DFT-HSE06 gives interstitial H near the interface of HfSiO4 on Si(001) (7.6 Å into the amorphous HfSiO4 from interface 2, the lower (001) face of Si against HfSiO4, bonded to 1 O at charge +1, bonded to 1 Si at charge -1) (remark: one site in one model; shallow levels aren't counted) a stable defect charge at EF − EV = 0, with EV that of Si of 1 e and an equilibrium charge state at EF = EC in Si of -1 e.